[PBEsol] In3SbBi2 (P3m1), germanium incorporated on the indium sublattice (next to 1 Bi and 3 Sb), x_Ge = 8.33%: lattice constant a = 4.701 Å, lattice constant c = 11.46 Å, mean distance from the doped site to its 4 nearest neighbours = 2.776 Å, change in volume per atom = -0.623 %
[PBEsol] LaLuO3 (P3m1), (11-20) surface, 7.5 Å film: electron affinity = 1.3 eV
[r2SCAN] c-BP (110) surface, 4.8-Å-thick slab: work function = 6.1 eV
[LDA] MgZnO2 (P3m1), neutral Zn vacancy (site 1 of 3), 36-atom cell (remark: doubtful: the moment doesn't fit the electron count, so bands are partly filled on this k-mesh): net spin moment of the cell = 1.75 μB, largest spin moment on one atom = 0.275 μB
[r2SCAN] Ga4AlP4As (Cm): hole mass (harmonic mean over directions) = 0.236 m_e
[r2SCAN+D3(BJ)] SnSTe (P3m1): lattice constant a = 3.882 Å, lattice constant c = 12.56 Å
[PET-MAD-S 1.6 (machine-learned potential)] Tl2Na8Cl7FBr2 (Pm): highest zone-centre vibration of the computed cell = 255.3 cm⁻¹, energy of mixing from Na4TlCl4Br and Na4TlF4Br in the R-3m structure = 8.539 meV/atom
[PBE] MnNbGe4 (100) surface (C2/m), 16.8-Å-thick slab: work function = 4.5 eV